Computed values

a-Se-Sb-Si (30 at.% Sb and 15 at.% Si, balance Se)
functional: r²SCAN+rVV10
remark: a learned potential made the glass
harmonic heat capacity (500 K): 0.288 J/(g K)
harmonic heat capacity (600 K): 0.291 J/(g K)

Ca-B-Si-Zr metallic glass (24 at.% B, 15 at.% Si and 7 at.% Zr, balance Ca)
functional: r2SCAN
remark: a learned potential made the glass
density: 2.16 g/cm³

amorphous aluminum silicon lanthanum oxide (Al0.5Si0.29La0.21O1.645)
functional: a learned potential
density: 3.582 g/cm³
number density: 73.945 atoms/nm³
mean coordination of the cations: 4.809

amorphous aluminum tantalum silicon oxide (Al0.37Ta0.32Si0.31O1.975)
functional: HSE06
remark: a learned potential made the glass
calculated gap with tail states: 4.793 eV